Relaxed structures from a DFT study of CH3OH adsorbed on Rh(100)

They can include metastable forms and reference structures, such as a clean host or a free molecule. Learned potentials proposed many of the starting structures, and made any amorphous part.

A slab (CH4ORh80), relaxed in rev-vdW-DF2 with the first 48 atoms held:
86
Lattice="10.7803 0 0 0 10.7803 0 0 0 25" pbc="T T F"
Rh 0 0 6
Rh 2.695 0 6
Rh 5.39 0 6
Rh 8.085 0 6
Rh 0 2.695 6
Rh 2.695 2.695 6
Rh 5.39 2.695 6
Rh 8.085 2.695 6
Rh 0 5.39 6
Rh 2.695 5.39 6
Rh 5.39 5.39 6
Rh 8.085 5.39 6
Rh 0 8.085 6
Rh 2.695 8.085 6
Rh 5.39 8.085 6
Rh 8.085 8.085 6
Rh 1.347 1.347 7.906
Rh 4.043 1.347 7.906
Rh 6.738 1.347 7.906
Rh 9.433 1.347 7.906
Rh 1.347 4.043 7.906
Rh 4.043 4.043 7.906
Rh 6.738 4.043 7.906
Rh 9.433 4.043 7.906
Rh 1.347 6.738 7.906
Rh 4.043 6.738 7.906
Rh 6.738 6.738 7.906
Rh 9.433 6.738 7.906
Rh 1.347 9.433 7.906
Rh 4.043 9.433 7.906
Rh 6.738 9.433 7.906
Rh 9.433 9.433 7.906
Rh 0 0 9.811
Rh 2.695 0 9.811
Rh 5.39 0 9.811
Rh 8.085 0 9.811
Rh 0 2.695 9.811
Rh 2.695 2.695 9.811
Rh 5.39 2.695 9.811
Rh 8.085 2.695 9.811
Rh 0 5.39 9.811
Rh 2.695 5.39 9.811
Rh 5.39 5.39 9.811
Rh 8.085 5.39 9.811
Rh 0 8.085 9.811
Rh 2.695 8.085 9.811
Rh 5.39 8.085 9.811
Rh 8.085 8.085 9.811
Rh 1.353 1.341 11.743
Rh 4.034 1.339 11.744
Rh 6.735 1.349 11.732
Rh 9.432 1.352 11.728
Rh 1.346 4.041 11.731
Rh 4.045 4.041 11.729
Rh 6.74 4.044 11.732
Rh 9.431 4.045 11.733
Rh 1.346 6.739 11.733
Rh 4.045 6.74 11.731
Rh 6.739 6.737 11.733
Rh 9.431 6.735 11.733
Rh 1.35 9.434 11.74
Rh 4.034 9.441 11.746
Rh 6.735 9.431 11.732
Rh 9.432 9.43 11.73
Rh 2.696 2.711 13.55
Rh 10.766 10.779 13.541
Rh 2.713 0.007 13.637
Rh 5.406 0.002 13.554
Rh 8.086 0 13.551
Rh 0 2.693 13.556
Rh 5.392 2.696 13.556
Rh 8.086 2.695 13.557
Rh 0.001 5.39 13.558
Rh 2.696 5.388 13.55
Rh 5.389 5.39 13.557
Rh 8.085 5.39 13.558
Rh 0 8.089 13.558
Rh 2.696 8.07 13.55
Rh 5.392 8.084 13.556
Rh 8.086 8.086 13.557
H 1.497 10.32 15.903
O 2.429 10.621 15.854
H 1.96 1.844 16.321
H 3.653 1.308 16.585
C 2.6 1.021 16.677
H 2.365 0.771 17.722

A slab (CH4ORh80), relaxed in rev-vdW-DF2 with the first 48 atoms held:
86
Lattice="10.7803 0 0 0 10.7803 0 0 0 25" pbc="T T F"
Rh 0 0 6
Rh 2.695 0 6
Rh 5.39 0 6
Rh 8.085 0 6
Rh 0 2.695 6
Rh 2.695 2.695 6
Rh 5.39 2.695 6
Rh 8.085 2.695 6
Rh 0 5.39 6
Rh 2.695 5.39 6
Rh 5.39 5.39 6
Rh 8.085 5.39 6
Rh 0 8.085 6
Rh 2.695 8.085 6
Rh 5.39 8.085 6
Rh 8.085 8.085 6
Rh 1.347 1.347 7.906
Rh 4.043 1.347 7.906
Rh 6.738 1.347 7.906
Rh 9.433 1.347 7.906
Rh 1.347 4.043 7.906
Rh 4.043 4.043 7.906
Rh 6.738 4.043 7.906
Rh 9.433 4.043 7.906
Rh 1.347 6.738 7.906
Rh 4.043 6.738 7.906
Rh 6.738 6.738 7.906
Rh 9.433 6.738 7.906
Rh 1.347 9.433 7.906
Rh 4.043 9.433 7.906
Rh 6.738 9.433 7.906
Rh 9.433 9.433 7.906
Rh 0 0 9.811
Rh 2.695 0 9.811
Rh 5.39 0 9.811
Rh 8.085 0 9.811
Rh 0 2.695 9.811
Rh 2.695 2.695 9.811
Rh 5.39 2.695 9.811
Rh 8.085 2.695 9.811
Rh 0 5.39 9.811
Rh 2.695 5.39 9.811
Rh 5.39 5.39 9.811
Rh 8.085 5.39 9.811
Rh 0 8.085 9.811
Rh 2.695 8.085 9.811
Rh 5.39 8.085 9.811
Rh 8.085 8.085 9.811
Rh 1.351 1.347 11.73
Rh 4.045 1.346 11.733
Rh 6.735 1.346 11.733
Rh 9.428 1.346 11.728
Rh 1.346 4.045 11.74
Rh 4.042 4.041 11.733
Rh 6.739 4.04 11.731
Rh 9.439 4.048 11.743
Rh 1.34 6.729 11.746
Rh 4.04 6.74 11.731
Rh 6.74 6.74 11.729
Rh 9.441 6.729 11.744
Rh 1.349 9.43 11.732
Rh 4.043 9.434 11.733
Rh 6.737 9.434 11.732
Rh 9.431 9.43 11.732
Rh 0.002 2.68 13.541
Rh 8.069 5.391 13.55
Rh -0.001 0.001 13.551
Rh 2.695 0.001 13.557
Rh 5.39 -0.001 13.558
Rh 8.086 0 13.557
Rh 2.691 2.695 13.558
Rh 5.39 2.696 13.558
Rh 8.088 2.695 13.556
Rh 2.711 5.39 13.551
Rh 5.392 5.391 13.55
Rh 10.773 5.408 13.636
Rh 2.696 8.087 13.556
Rh 5.391 8.084 13.556
Rh 8.084 8.087 13.556
Rh 10.779 8.101 13.554
H 0.431 4.177 15.901
O 0.157 5.117 15.852
H 8.921 4.705 16.32
H 9.505 6.382 16.586
C 9.762 5.321 16.677
H 10.006 5.078 17.721

A slab (CH4ORh80), relaxed in rev-vdW-DF2 with the first 48 atoms held:
86
Lattice="10.7803 0 0 0 10.7803 0 0 0 25" pbc="T T F"
Rh 0 0 6
Rh 2.695 0 6
Rh 5.39 0 6
Rh 8.085 0 6
Rh 0 2.695 6
Rh 2.695 2.695 6
Rh 5.39 2.695 6
Rh 8.085 2.695 6
Rh 0 5.39 6
Rh 2.695 5.39 6
Rh 5.39 5.39 6
Rh 8.085 5.39 6
Rh 0 8.085 6
Rh 2.695 8.085 6
Rh 5.39 8.085 6
Rh 8.085 8.085 6
Rh 1.347 1.347 7.906
Rh 4.043 1.347 7.906
Rh 6.738 1.347 7.906
Rh 9.433 1.347 7.906
Rh 1.347 4.043 7.906
Rh 4.043 4.043 7.906
Rh 6.738 4.043 7.906
Rh 9.433 4.043 7.906
Rh 1.347 6.738 7.906
Rh 4.043 6.738 7.906
Rh 6.738 6.738 7.906
Rh 9.433 6.738 7.906
Rh 1.347 9.433 7.906
Rh 4.043 9.433 7.906
Rh 6.738 9.433 7.906
Rh 9.433 9.433 7.906
Rh 0 0 9.811
Rh 2.695 0 9.811
Rh 5.39 0 9.811
Rh 8.085 0 9.811
Rh 0 2.695 9.811
Rh 2.695 2.695 9.811
Rh 5.39 2.695 9.811
Rh 8.085 2.695 9.811
Rh 0 5.39 9.811
Rh 2.695 5.39 9.811
Rh 5.39 5.39 9.811
Rh 8.085 5.39 9.811
Rh 0 8.085 9.811
Rh 2.695 8.085 9.811
Rh 5.39 8.085 9.811
Rh 8.085 8.085 9.811
Rh 1.346 1.345 11.731
Rh 4.044 1.346 11.733
Rh 6.739 1.35 11.74
Rh 9.426 1.353 11.744
Rh 1.346 4.045 11.729
Rh 4.045 4.045 11.731
Rh 6.745 4.034 11.746
Rh 9.424 4.034 11.744
Rh 1.349 6.74 11.732
Rh 4.042 6.739 11.733
Rh 6.736 6.735 11.732
Rh 9.434 6.735 11.732
Rh 1.35 9.432 11.733
Rh 4.04 9.431 11.733
Rh 6.735 9.432 11.73
Rh 9.437 9.432 11.728
Rh 0.016 2.696 13.55
Rh 8.083 10.766 13.541
Rh 2.695 0.001 13.558
Rh 5.394 0 13.558
Rh 10.778 0 13.556
Rh 2.693 2.696 13.55
Rh 5.375 2.695 13.55
Rh 8.092 2.713 13.637
Rh 0.001 5.392 13.556
Rh 2.694 5.389 13.556
Rh 5.389 5.392 13.556
Rh 8.087 5.406 13.554
Rh -0.001 8.086 13.557
Rh 2.695 8.085 13.558
Rh 5.391 8.086 13.557
Rh 8.086 8.086 13.551
H 7.617 1.506 15.909
O 7.92 2.437 15.854
H 9.92 1.964 16.334
H 9.39 3.662 16.579
C 9.098 2.611 16.68
H 8.843 2.387 17.726

A slab (CH4ORh80), relaxed in rev-vdW-DF2 with the first 48 atoms held:
86
Lattice="10.7803 0 0 0 10.7803 0 0 0 25" pbc="T T F"
Rh 0 0 6
Rh 2.695 0 6
Rh 5.39 0 6
Rh 8.085 0 6
Rh 0 2.695 6
Rh 2.695 2.695 6
Rh 5.39 2.695 6
Rh 8.085 2.695 6
Rh 0 5.39 6
Rh 2.695 5.39 6
Rh 5.39 5.39 6
Rh 8.085 5.39 6
Rh 0 8.085 6
Rh 2.695 8.085 6
Rh 5.39 8.085 6
Rh 8.085 8.085 6
Rh 1.347 1.347 7.906
Rh 4.043 1.347 7.906
Rh 6.738 1.347 7.906
Rh 9.433 1.347 7.906
Rh 1.347 4.043 7.906
Rh 4.043 4.043 7.906
Rh 6.738 4.043 7.906
Rh 9.433 4.043 7.906
Rh 1.347 6.738 7.906
Rh 4.043 6.738 7.906
Rh 6.738 6.738 7.906
Rh 9.433 6.738 7.906
Rh 1.347 9.433 7.906
Rh 4.043 9.433 7.906
Rh 6.738 9.433 7.906
Rh 9.433 9.433 7.906
Rh 0 0 9.811
Rh 2.695 0 9.811
Rh 5.39 0 9.811
Rh 8.085 0 9.811
Rh 0 2.695 9.811
Rh 2.695 2.695 9.811
Rh 5.39 2.695 9.811
Rh 8.085 2.695 9.811
Rh 0 5.39 9.811
Rh 2.695 5.39 9.811
Rh 5.39 5.39 9.811
Rh 8.085 5.39 9.811
Rh 0 8.085 9.811
Rh 2.695 8.085 9.811
Rh 5.39 8.085 9.811
Rh 8.085 8.085 9.811
Rh 4.045 1.349 11.732
Rh 6.746 1.34 11.746
Rh 9.43 1.346 11.741
Rh 1.348 1.351 11.73
Rh 1.349 4.045 11.733
Rh 4.041 4.043 11.733
Rh 6.736 4.04 11.731
Rh 9.434 4.042 11.733
Rh 1.349 6.735 11.733
Rh 4.041 6.736 11.732
Rh 6.735 6.739 11.729
Rh 9.435 6.739 11.731
Rh 1.349 9.428 11.729
Rh 4.045 9.431 11.732
Rh 6.745 9.441 11.743
Rh 9.427 9.439 11.743
Rh 0.014 0.001 13.541
Rh 8.084 8.069 13.55
Rh 2.694 0 13.551
Rh 0 2.692 13.558
Rh 2.695 2.695 13.557
Rh 5.388 2.696 13.556
Rh 8.085 2.71 13.551
Rh -0.001 5.391 13.558
Rh 2.696 5.39 13.558
Rh 5.391 5.391 13.557
Rh 8.085 5.392 13.55
Rh 0 8.088 13.556
Rh 2.695 8.086 13.557
Rh 5.388 8.084 13.555
Rh 5.375 10.779 13.553
Rh 8.068 10.775 13.636
O 8.336 0.133 15.857
H 9.291 0.342 15.921
H 8.602 8.871 16.317
H 6.966 9.568 16.567
C 8.041 9.751 16.672
H 8.288 9.971 17.721

A slab (CH4ORh80), relaxed in rev-vdW-DF2 with the first 48 atoms held:
86
Lattice="10.7803 0 0 0 10.7803 0 0 0 25" pbc="T T F"
Rh 0 0 6
Rh 2.695 0 6
Rh 5.39 0 6
Rh 8.085 0 6
Rh 0 2.695 6
Rh 2.695 2.695 6
Rh 5.39 2.695 6
Rh 8.085 2.695 6
Rh 0 5.39 6
Rh 2.695 5.39 6
Rh 5.39 5.39 6
Rh 8.085 5.39 6
Rh 0 8.085 6
Rh 2.695 8.085 6
Rh 5.39 8.085 6
Rh 8.085 8.085 6
Rh 1.347 1.347 7.906
Rh 4.043 1.347 7.906
Rh 6.738 1.347 7.906
Rh 9.433 1.347 7.906
Rh 1.347 4.043 7.906
Rh 4.043 4.043 7.906
Rh 6.738 4.043 7.906
Rh 9.433 4.043 7.906
Rh 1.347 6.738 7.906
Rh 4.043 6.738 7.906
Rh 6.738 6.738 7.906
Rh 9.433 6.738 7.906
Rh 1.347 9.433 7.906
Rh 4.043 9.433 7.906
Rh 6.738 9.433 7.906
Rh 9.433 9.433 7.906
Rh 0 0 9.811
Rh 2.695 0 9.811
Rh 5.39 0 9.811
Rh 8.085 0 9.811
Rh 0 2.695 9.811
Rh 2.695 2.695 9.811
Rh 5.39 2.695 9.811
Rh 8.085 2.695 9.811
Rh 0 5.39 9.811
Rh 2.695 5.39 9.811
Rh 5.39 5.39 9.811
Rh 8.085 5.39 9.811
Rh 0 8.085 9.811
Rh 2.695 8.085 9.811
Rh 5.39 8.085 9.811
Rh 8.085 8.085 9.811
Rh 1.345 1.346 11.733
Rh 4.04 1.347 11.73
Rh 6.742 1.346 11.728
Rh 9.435 1.346 11.733
Rh 1.349 4.041 11.733
Rh 4.044 4.045 11.741
Rh 6.731 4.048 11.743
Rh 9.431 4.04 11.731
Rh 1.35 6.74 11.731
Rh 4.051 6.729 11.746
Rh 6.729 6.729 11.744
Rh 9.431 6.74 11.729
Rh 1.347 9.434 11.733
Rh 4.041 9.43 11.732
Rh 6.739 9.43 11.732
Rh 9.434 9.434 11.732
Rh 5.389 2.68 13.541
Rh 8.101 5.391 13.55
Rh 0 -0.001 13.558
Rh 2.696 0.001 13.557
Rh 5.391 0.001 13.551
Rh 8.085 0 13.557
Rh 0 2.696 13.558
Rh 2.699 2.695 13.558
Rh 8.083 2.695 13.556
Rh 2.68 5.39 13.551
Rh 5.397 5.408 13.637
Rh 10.779 5.391 13.55
Rh -0.001 8.084 13.556
Rh 2.694 8.087 13.556
Rh 5.392 8.101 13.554
Rh 8.086 8.087 13.556
H 4.966 4.175 15.902
O 5.24 5.115 15.854
H 7.259 4.704 16.313
H 6.672 6.378 16.589
C 6.417 5.317 16.675
H 6.178 5.068 17.719
